Calculated properties

Formula	System	Method	Remark	log10[r$_{uptake}$(H-terminated SiGe)/r$_{uptake}$(Si$_{3}$N$_{4}$)] at 250 °C (lower bound)	log10[r$_{uptake}$(H-terminated SiGe)/r$_{uptake}$(Si$_{3}$N$_{4}$)] at 400 °C (lower bound)	Upper bound on log10 of the uptake rate ratio of H-terminated SiGe to Si$_{3}$N$_{4}$ at 250 °C	Upper bound on log10 of the uptake rate ratio of H-terminated SiGe to Si$_{3}$N$_{4}$ at 400 °C
Si0.5Ge0.5(100)-(2×1), with one H on each dimer atom versus amorphous Si3N4 with 4.3 NH2 and 4.3 NH per nm²	initial uptake of MoF6 with no inhibitor, precursor at 10 Pa	transition-state theory on rev-vdW-DF2//r2SCAN+rVV10 (no better than guessing on published processes)	this method missed its lab check on sticking probabilities; first steps on ideal surfaces, not a film's selectivity; one patch of a glass that a learned potential made; the limits are for a further step that takes 1 s or no time; the slab has a lower form; this approach missed its lab check on selectivity; uptake on H-terminated SiGe may be too high	-7.7	-5.3	-5.8	-4.1